DFT-PBEsol run on (010)-oriented MnP-type zirconium monotelluride surface, slab thickness = 9.3 Å finished: work function Φ = 3.72 eV
DFT-PBEsol run on (001)-oriented pyrite-type osmium diselenide surface, slab thickness = 5.9 Å finished: conduction band minimum below the vacuum level = 4.59 eV
DFT-PBE run on lutetium yttrium nickel antimonide LuY2Ni3Sb3 (P3m1), (11-20) surface, slab thickness = 6.7 Å finished: work function Φ = 3.77 eV
DFT-PBEsol run on (111)-oriented face-centered cubic elemental silver surface, slab thickness = 21.1 Å finished: surface energy = 1.03 J m-2; vs measured: Ag (Fm-3m): mean surface energy = 1.14 J/m²